DFT results

Crystal & Case & Theory & Remark & out-of-plane IR intensity per cell [km/mol] \\
\hline
α-quartz SiO2(0001) with 9.7 geminal silanols per nm² & band of the symmetric C-H stretch of CH3 bonded to Si (3 modes per cell) at the reacting site after the step O-H* + SiMe3(NMe2) → O-SiMe3* + HNMe2, 1.4 nm² cell & DFT-PBEsol & not checked against measurements; the product may have lower forms & 2.5 \\